Simulation summary

bixbyite In₂O₃, substitutional iron impurity at the indium site, charge 0, spin 5/2, on the In site with 6 O at a mean 2.19 Å, about C2 symmetry, nucleus: In with 6 O at 2.13 to 2.24 Å, 3.83 Å from the atom with the most spin, mean of 2 alike | PBEsol on HSE06 geometries (remark: the isotropic part lacks core polarization) | isotropic part of the ¹¹⁵In hyperfine interaction: 10.9 MHz | anisotropic ¹¹⁵In hyperfine interaction constant b (A∥ = a + 2b): 0.89 MHz
GaInO₄Zn (space group P2/m, no. 10), substitutional rhodium impurity at the gallium site, Ga and Zn ordered in rows, charge +1, spin 1/2, about Cs symmetry, nucleus: In with 6 O at 2.16 to 2.23 Å, 4.98 Å from the atom with the most spin, mean of 2 alike | HSE06 (remark: the isotropic part lacks core polarization) | isotropic part of the ¹¹⁵In hyperfine interaction: 1.96 MHz | anisotropic ¹¹⁵In hyperfine interaction constant b (A∥ = a + 2b): 0.20 MHz
zinc-blende InP (space group F-43m, no. 216), indium vacancy defect, charge -2, spin 1/2, about C3v symmetry, nucleus: In with 4 P at 2.55 to 2.58 Å, 2.56 Å from the atom with the most spin, mean of 3 alike | PBEsol on HSE06 geometries (remark: the isotropic part lacks core polarization) | isotropic part of the ¹¹⁵In hyperfine interaction: -64.4 MHz | anisotropic ¹¹⁵In hyperfine interaction constant b (A∥ = a + 2b): -1.44 MHz